We ran TASK on r²SCAN+rVV10 geometries on 2H-WSe2 (P63/mmc) with Ta on 12.5% of the W sites (2.0×10²¹ cm⁻³) (bulk layered crystal, periodic array of neutral dopants, at the undoped r2SCAN+rVV10 lattice, no spin-orbit coupling) (remark: not checked against measurements) and found that its energy of the conduction valley at 0.25 of the way from K to H relative to the band edge (undoped host) is 0.096 eV, its change on doping in the energy of the conduction valley at 0.25 of the way from K to H relative to the band edge is 0.061 eV, its depth of the valence valley at K below the valence band edge (undoped host) is 0.222 eV and its change on doping in the depth of the valence valley at K below the valence band edge is 0.069 eV. We ran HSE06 on r²SCAN+rVV10 geometries on 2H-WSe$_2$ (P63/mmc) substitutionally doped with tantalum to 6.7×10²⁰ cm⁻³ (4.17% of the tungsten sites) (bulk layered structure, periodically repeated neutral impurities, r2SCAN+rVV10 lattice of the pure host, spin-orbit coupling not included) (remark: not checked against measurements) and found that its energy of the conduction valley at 0.25 of the way from K to H relative to the band edge (undoped host) is 0.256 eV, its change on doping in the energy of the conduction valley at 0.25 of the way from K to H relative to the band edge is 0.016 eV, its depth of the valence valley at K below the valence band edge (undoped host) is 0.190 eV and its change on doping in the depth of the valence valley at K below the valence band edge is -0.026 eV. When 2H-MoSe$_2$ (P63/mmc) substitutionally doped with arsenic to 6.7×10²⁰ cm⁻³ (2.08% of the selenium sites) (bulk layered structure, periodically repeated neutral impurities, r2SCAN+rVV10 lattice of the pure host, spin-orbit coupling not included) is calculated with LAK on r²SCAN+rVV10 geometries (remark: not checked against measurements), the energy of the conduction valley at 0.25 of the way from K to H relative to the band edge (undoped host) is 0.172 eV, the change on doping in the energy of the conduction valley at 0.25 of the way from K to H relative to the band edge is -0.002 eV, the depth of the valence valley at K below the valence band edge (undoped host) is 0.315 eV and the change on doping in the depth of the valence valley at K below the valence band edge is -0.019 eV. When 2H-WS$_2$ (P63/mmc) substitutionally doped with bromine to 3.7×10²⁰ cm⁻³ (1% of the sulfur sites) (bulk layered structure, periodically repeated neutral impurities, r2SCAN+rVV10 lattice of the pure host, spin-orbit coupling not included) is calculated with TASK on r²SCAN+rVV10 geometries (remark: not checked against measurements; its carriers are neither clearly free nor bound), the energy of the conduction valley at 0.25 of the way from K to H relative to the band edge (undoped host) is 0.022 eV.